RPBE on r2SCAN geometries gives Mg_Ru substitutional defect in amorphous Ru$_{72}$B$_{28}$ (site-averaged) (remark: the same calculation in r2SCAN missed its lab check; a learned potential made the glass; some hops differ from the host atom's; only 1 site gave a value; sites were chosen for an easy hop of the host's atom) an activation energy of the vacancy hop relative to Ru's own (barrier difference less binding) of -1.52 eV.

RPBE on r2SCAN geometries predicts that Ga_Ru substitutional defect in amorphous Ru$_{70}$Ta$_{30}$ (site-averaged) (remark: the same calculation in r2SCAN missed its lab check; a learned potential made the glass; sites were chosen for an easy hop of the host's atom) has an activation energy of the vacancy hop relative to Ru's own (barrier difference less binding) of -0.51 eV.

PBEsol on r2SCAN geometries predicts that P_Ru substitutional defect in amorphous Ru$_{50}$Ta$_{50}$ (site-averaged) (remark: the same calculation in r2SCAN missed its lab check; a learned potential made the glass; only 2 sites gave a value; sites were chosen for an easy hop of the host's atom) has an activation energy of the vacancy hop relative to Ru's own (barrier difference less binding) of -0.12 eV.

PBEsol on r2SCAN geometries gives V on Ru's site in amorphous Ru72B28 (mean over sites) (remark: the same calculation in r2SCAN missed its lab check; a learned potential made the glass; sites were chosen for an easy hop of the host's atom) an activation energy of the vacancy hop relative to Ru's own (barrier difference less binding) of -0.19 eV.

RPBE on r2SCAN geometries gives Be_Ru substitutional defect in amorphous Ru$_{70}$Ta$_{30}$ (site-averaged) (remark: the same calculation in r2SCAN missed its lab check; a learned potential made the glass; some hops differ from the host atom's; sites were chosen for an easy hop of the host's atom) an activation energy of the vacancy hop relative to Ru's own (barrier difference less binding) of -0.04 eV.